Simulation summary

When the (021) face of orthorhombic V₂CN₄ (Cmc2₁) is calculated with r²SCAN, the surface energy σ is 0.73 J/m^2.

When the (109) face of tetragonal Zn₂Y₇H₁₀ (I4/mmm) is calculated with r²SCAN, the surface energy σ is 1.04 J/m^2.

We ran r2SCAN+rVV10 on the (10-12) surface of CaAuSb (P63/mmc) and found that its surface energy σ is 0.73 J/m^2.

We ran r²SCAN on the (103) face of tetragonal GaSc₂Sr₂BaLiAs₂O₅ (I-4m2) (remark: may be polar) and found that its surface energy σ is 0.97 J/m^2.

We ran r²SCAN on the (10-11) surface of Ni4AlSi3 (P-6m2) (no spin) and found that its surface energy σ is 1.67 J/m^2.

We ran r2SCAN+rVV10 on the (111) face of monoclinic BiAg₃Cl₇ (Cm) (remark: may be polar) and found that its surface energy σ is 0.23 J/m^2.

When the (100) face of cubic Zr₂MgO₂N₂ (F-43m) is calculated with r²SCAN (remark: may be polar), the surface energy σ is 1.61 J/m^2.

We ran r²SCAN on the (301) face of tetragonal AuCa₄LiSi₂ (I4/mcm) and found that its surface energy σ is 0.79 J/m^2.